Computed values

The reaction C2H5O* + H2O → EtOH + OH* at a full inhibitor layer of ethanol (bound by EtOH → C2H5O* + ½ H2; 6.7 per nm²) on clean TiN(100) surface (at a gas pressure of 10 Pa, in a 1.78 nm² simulation cell) was studied in transition-state theory on r2SCAN+rVV10 (remark: this method missed its lab check on layers' densities and losses; the reference surface relaxed to a lower form), where its Ea(from adsorbed state, 250 °C) in the Arrhenius rate law equals 0.13 eV, its log10 of the frequency factor for reaction of the adsorbed molecule in s⁻¹ at 250 °C equals 13.0, its log10 of the surface reaction rate constant relative to the adsorbed state, k in s⁻¹, T = 250 °C equals 11.8, its Arrhenius activation energy of the gaseous product's desorption step, 250 °C equals 1.32 eV, its log10(ν_des / s⁻¹) of the gaseous product at 250 °C equals 18.2 and its log10(k_des/s⁻¹) of the gaseous product at 250 °C equals 5.5.

A Ga atom (bonded to 4 O; 3.52 Å from the defect) at an O vacancy (charge 0; the missing O was bonded to 2 Ga and 1 Zn; nearest metals Ga at 1.5 Å, Ga at 1.6 Å, Zn at 2.1 Å, Zn at 3.4 Å and Ga at 3.5 Å) in amorphous 1:2:1 indium-gallium-zinc oxide was studied in r2SCAN meta-GGA (remark: such values missed their lab check; a learned potential made the glass), where its nuclear quadrupole coupling constant C_Q of ⁷¹Ga equals 20.3 MHz and its quadrupole asymmetry parameter η equals 0.71.

Within RPBE//rev-vdW-DF2, the reaction Cu(iPr-amd)* + O* → Cu* + CH3CH(CH3)NC(CH3)(O)NCH(CH3)CH3* on Cu(111) (iPr-amd: N,N'-diisopropylacetamidinate) is found to have a transition-state energy relative to the separately adsorbed reactants of 2.26 eV.

An F atom (in C5HF6O2, which has no bond to the surface; bonded to C; one of 6 alike) of reacted hexafluoroacetylacetone (enol) (split into C5HF6O2 (with no bond to the surface) and H (on N)) on (0001) face of beta-Si3N4 bearing 6.0 NH2 and 6.0 NH species per square nanometre (surface concentration Γ = 0.67 nm⁻²) was studied in HSE06 ΔSCF on r2SCAN+rVV10 geometries (remark: its lab check passed, but had no case like this; other products may be lower), where its F 1s BE (vs. E_vac of the adsorbate-free surface, one-point calibration to experiment) equals 692.04 eV.

the reaction iPr-dad* → CH3CH(CH2)NCHCHNCH(CH3)CH3* + H* on Ni-terminated δ-Ni2Si(100) (axes b < a < c) (iPr-dad: 1,4-diisopropyl-1,4-diazabutadiene) was studied in rev-vdW-DF2 (remark: not checked against measurements), where its reaction energy relative to isolated adsorbed species, without coadsorbate interactions equals 0.76 eV.

Within r2SCAN meta-GGA, Mo on Mg's site in MgAl2O4 spinel (space group Fd-3m) is found to have a QTAIM charge of the Mo atom with the defect in the +4 charge state of 2.79 e, a QTAIM charge of the Mo atom with the defect in the +3 charge state of 2.52 e, a QTAIM charge of the Mo atom with the defect in the +2 charge state of 2.22 e, a QTAIM charge of the Mo atom with the defect in the +1 charge state of 1.84 e, a QTAIM charge of the Mo atom with the defect in the 0 charge state of 1.37 e and a QTAIM charge of the Mo atom with the defect in the -1 charge state of 0.82 e.

An ordered monolayer of the phosphonic acid C12H27O3P (R-PO(OH)2 → RPO3* + H2, R = dodecyl) on pristine (110) facet of W (surface density 4.72 molecules per nm², 1 in each cell) was studied in rev-vdW-DF2, where its total number of gauche linkages in the tails equals 0 per cell, its average number of bonds between adsorbate and surface, Nb equals 3 per molecule and its bond length ⟨r(O_mol–W_surf)⟩ equals 2.05 Å.

Within PBEsol on rescaled r2SCAN geometries, one S atom captured by the Al monovacancy in RuAl (ruthenium aluminide) (space group Pm-3m) (S coordinated by 8 Ru and 6 Al, vacancy formation energy included, S from H2S releasing H2, removed Al referenced to elemental Al) (remark: not checked against measurements) is found to have an energy of solution ΔE_sol (ZPE not included) of 1.16 eV and a solution energy including r2SCAN zero-point energy of 1.06 eV.